Simulation summary

* Bi3SbSe3Te3 (space group Cm), Hf substituting for Bi (site 2 of 3), 1 in 9: rVV10 calculated widest gap in the density of states around EF 0.406 eV, calculated E_LUMO − E_HOMO 0.000 eV
* Sn₃Ge₅Se₅Te₃ (space group Pm), neutral Va_Sn (next to 3 Se), 32-atom host supercell: HSE06 calculated widest gap in the density of states around EF 0.936 eV, calculated E_LUMO − E_HOMO 0.000 eV
* Mg₂CdZn₅O₈ (space group P3m1), neutral Znᵢ, 48-atom host supercell: HSE06 calculated widest gap in the density of states around EF 1.427 eV, calculated E_LUMO − E_HOMO 1.427 eV
* RaCd2Sb2 (space group P-3m1), Ag substituting for Cd, 1 in 12: HSE06 calculated widest gap in the density of states around EF 0.275 eV, calculated E_LUMO − E_HOMO 0.000 eV
* HfSn₂S₆ (space group P3̄m1), neutral Liᵢ, 36-atom host supercell: HSE06+D3(BJ) calculated widest gap in the density of states around EF 1.934 eV, calculated E_LUMO − E_HOMO 0.000 eV
* Ba₃WO₆ (space group C2/m), Sr_Ba (5-fold site), substituted fraction x = 1/12: HSE06 calculated widest gap in the density of states around EF 4.103 eV, calculated E_LUMO − E_HOMO 4.103 eV
* Sn₄S₃Se₄Te (space group Pm), neutral Va_S (site 1 of 3), 24-atom host supercell: HISS+SOC calculated widest gap in the density of states around EF 0.343 eV, calculated E_LUMO − E_HOMO 0.343 eV
* Hf₃ZrS₆Se₂ (space group Pm), neutral Va_Hf (site 3 of 3), 24-atom host supercell: r2SCAN+D3(BJ) calculated widest gap in the density of states around EF 1.176 eV, calculated E_LUMO − E_HOMO 1.176 eV
* MgNiP2O7 (space group C2), neutral O vacancy (site 3 of 4), 33-atom cell: PBEsol calculated widest gap in the density of states around EF 2.351 eV
* Cs₂NaAsBr₆ (space group Fm3̄m): r2SCAN+rVV10 calculated widest gap in the density of states around EF 2.723 eV, calculated E_LUMO − E_HOMO 2.723 eV
* PbTiO3 (space group C2/c): HSE06 calculated widest gap in the density of states around EF 3.865 eV, calculated E_LUMO − E_HOMO 3.865 eV
* Ca₂RuAgO₆ (space group R3), K_Ca (site 1 of 2), substituted fraction x = 1/14: HSE06 calculated widest gap in the density of states around EF 0.757 eV, cell spin magnetic moment 6 μB, largest local magnetic moment (spin contribution) 1.641 μB
* ZrSe₃ (space group P2₁/m): r2SCAN+rVV10 calculated widest gap in the density of states around EF 0.610 eV, calculated E_LUMO − E_HOMO 0.610 eV; vs lab value: optical gap = 1.2 eV (ZrSe3 type, optical absorption)
* Sn3GeSe4 (space group Pm), Cu substituting for Ge, 1 in 4: HSE06 calculated widest gap in the density of states around EF 0.859 eV, calculated E_LUMO − E_HOMO 0.000 eV
* In₆Ga₂P₃As₅ (space group P1), neutral Ga_P (next to 2 Ga and 2 In), 32-atom host supercell: HSE06 calculated widest gap in the density of states around EF 0.335 eV, calculated E_LUMO − E_HOMO 0.000 eV
* SrCaNI (space group P-6m2), neutral N vacancy, 32-atom cell: DD-r2SCANH (remark: doubtful) calculated widest gap in the density of states around EF 1.290 eV, cell spin magnetic moment 0.500 μB, largest local magnetic moment (spin contribution) 0.029 μB